We ran HSE06 on rhenium at the tin position in rutile SnO2 (P4_2/mnm) (charge +2, spin 1/2, about D2h symmetry, nucleus: Sn with 6 O at 2.04 to 2.17 Å, 3.76 Å from the atom with the most spin, mean of 4 alike) (remark: the isotropic part lacks core polarization) and found that its principal ¹¹⁹Sn hyperfine value (smallest in size) is -81.9 MHz, its principal ¹¹⁹Sn hyperfine value (middle in size) is -82.8 MHz and its principal ¹¹⁹Sn hyperfine value (largest in size) is -97.6 MHz.